r2SCAN meta-GGA run on GdTiGe (space group I4/mmm) finished: imaginary part of the dielectric constant due to interband transitions at 3 eV = 12, imaginary part of the dielectric constant due to interband transitions at 5 eV = 8.1
r2SCAN meta-GGA run on orthorhombic Mg₆IrIn₂ (space group Immm) finished: imaginary part of the dielectric constant due to interband transitions at 3 eV = 13, imaginary part of the dielectric constant due to interband transitions at 5 eV = 3.5
r2SCAN meta-GGA run on tetragonal YCu₄Au₈ (space group I4/mmm) finished: imaginary part of the dielectric constant due to interband transitions at 3 eV = 11, imaginary part of the dielectric constant due to interband transitions at 5 eV = 4.9
r2SCAN meta-GGA run on monoclinic MgPd₄Pt₃ (space group C2/m) finished: imaginary part of the dielectric constant due to interband transitions at 3 eV = 12, imaginary part of the dielectric constant due to interband transitions at 5 eV = 4.7
r2SCAN meta-GGA run on tetragonal TiFe₆Ga (space group P4/mmm) finished: imaginary part of the dielectric constant due to interband transitions at 0.5 eV = 69, imaginary part of the dielectric constant due to interband transitions at 0.75 eV = 57, imaginary part of the dielectric constant due to interband transitions at 1 eV = 45, imaginary part of the dielectric constant due to interband transitions at 1.25 eV = 38, imaginary part of the dielectric constant due to interband transitions at 1.5 eV = 33, imaginary part of the dielectric constant due to interband transitions at 2 eV = 23
r2SCAN meta-GGA run on orthorhombic Y₂AgAl₃ (space group Fmmm) finished: imaginary part of the dielectric constant due to interband transitions at 3 eV = 13, imaginary part of the dielectric constant due to interband transitions at 5 eV = 7.2
r2SCAN meta-GGA run on eta-Cu2In (space group P63/mmc) finished: imaginary part of the dielectric constant due to interband transitions at 0.5 eV = 9.5, imaginary part of the dielectric constant due to interband transitions at 0.75 eV = 6.9, imaginary part of the dielectric constant due to interband transitions at 1 eV = 13, imaginary part of the dielectric constant due to interband transitions at 1.25 eV = 17, imaginary part of the dielectric constant due to interband transitions at 1.5 eV = 21, imaginary part of the dielectric constant due to interband transitions at 2 eV = 35
r2SCAN meta-GGA run on trigonal Li₅In₄ (space group P3̄m1) finished: imaginary part of the dielectric constant due to interband transitions at 3 eV = 25, imaginary part of the dielectric constant due to interband transitions at 5 eV = 2.9
r2SCAN meta-GGA run on anti-cotunnite Mg₂Sn finished: imaginary part of the dielectric constant due to interband transitions at 3 eV = 23, imaginary part of the dielectric constant due to interband transitions at 5 eV = 3.5
r2SCAN meta-GGA run on orthorhombic Y₄AuSe₃ (space group Cmmm) finished: imaginary part of the dielectric constant due to interband transitions at 3 eV = 4.9, imaginary part of the dielectric constant due to interband transitions at 5 eV = 6.7
r2SCAN meta-GGA run on tetragonal ordered Hf₁.₅Ti₀.₅Cu (space group P4mm) finished: imaginary part of the dielectric constant due to interband transitions at 3 eV = 17, imaginary part of the dielectric constant due to interband transitions at 5 eV = 9.4
r2SCAN meta-GGA run on tetragonal MoPd₂Zn (space group P4/mmm) finished: imaginary part of the dielectric constant due to interband transitions at 3 eV = 20, imaginary part of the dielectric constant due to interband transitions at 5 eV = 8.3